DFT results

orthorhombic Fe5Ir (space group Cmmm, no. 65), (100) facet, 8.1 Å slab | DFT-HSE06 (remark: doubtful: it includes the strain energy of another functional's geometry) | surface energy: 2.29 J/m2
tetragonal Al2As2InSb (space group I-4m2, no. 119), (100) facet, 6.3 Å slab | DFT-r2SCAN | surface energy: 0.71 J/m2
hexagonal AuBi2Mg6 (space group P-62m, no. 189), (10-10) facet, 6.6 Å slab | r2SCAN+SOC (remark: doubtful: it includes the strain energy of another functional's geometry) | surface energy: 0.51 J/m2
YRu2Ge2 (space group I4/mmm), (100) surface, 8.4 Å film | BEEF-vdW (remark: doubtful: it includes the strain energy of another functional's geometry) | surface energy: 1.88 J/m2
monoclinic Fe5O8 (space group C2/m, no. 12), (100) facet, 4.8 Å slab | DFT-r2SCAN | surface energy: 0.98 J/m2
orthorhombic La2Sb (space group Pnma, no. 62), (001) facet, 21.0 Å slab | r2SCAN+SOC (remark: doubtful: it includes the strain energy of another functional's geometry) | surface energy: 0.84 J/m2
trigonal FeH6MgRb2 (space group P-3m1, no. 164), (11-20) facet, 6.0 Å slab | DFT-PBEsol | surface energy: 0.29 J/m2
tetragonal IrRuSi2Sr (space group I-4m2, no. 119), (100) facet, 6.2 Å slab | DFT (LDA) (remark: doubtful: it includes the strain energy of another functional's geometry) | surface energy: 2.04 J/m2